Computed values

We ran PBE0-D3(BJ)//ωB97X-D3(BJ) on the dipolar dissociation (DD) channel e⁻ + HfCl₂(NH₂) → [NH₂]⁻ + [HfCl₂]⁺ + e⁻ (gas phase) (remark: not checked against measurements) and found that its thermochemical onset at 0 K is 11.43 eV.

When the gas-phase dissociative ionization e⁻ + CdMe → Cd + CH3⁺ + 2 e⁻ is calculated with ωB97M-V//ωB97X-D3(BJ) (remark: not checked against measurements), the thermochemical onset at 0 K is 10.20 eV.

When dissociative electron attachment to gas-phase PbS yielding S⁻ and Pb is calculated with ωB97M-V//ωB97X-D3(BJ) (remark: not checked against measurements; an atom's spin-orbit lowering may be too small), the thermochemical onset at 0 K is 1.60 eV.

We ran B2GP-PLYP-D3(BJ)//ωB97X-D3(BJ) on the gas-phase ion-pair formation e⁻ + InH2(OSiMe3) → InH2⁺ + OSiMe3⁻ + e⁻ (remark: not checked against measurements) and found that its thermochemical onset at 0 K is 7.93 eV.

When the gas-phase dissociative ionization e⁻ + NiCl2(cod) → NiCl2⁺ + cod + 2 e⁻ (cod: 1,5-cyclooctadiene) is calculated with ωB97M-V//ωB97X-D3(BJ) (remark: not checked against measurements; a ground state's spin is unsure; spin-contaminated), the thermochemical onset at 0 K is 12.65 eV.

We ran PBE0-D3(BJ)//ωB97X-D3(BJ) on the gas-phase dissociative ionization e⁻ + BF2(NH2) → BF2 + NH2⁺ + 2 e⁻ (remark: not checked against measurements) and found that its thermochemical onset at 0 K is 16.79 eV.

We ran PBE0-D3(BJ)//ωB97X-D3(BJ) on the gas-phase dissociative ionization e⁻ + SiH(OMe)3 → SiH(OMe)2 + OCH3⁺ (rearranged) + 2 e⁻ (remark: not checked against measurements) and found that its thermochemical onset at 0 K is 12.26 eV.

We ran B2GP-PLYP-D3(BJ)//ωB97X-D3(BJ) on the gas-phase EI fragmentation pathway (CF₃)₂CHOH + e⁻ → (CF₃)₂COH + H⁺ + 2e⁻ (parent molecule: hexafluoroisopropanol) (remark: this method's mean absolute error is over its lab check's limit) and found that its thermochemical onset at 0 K is 17.57 eV.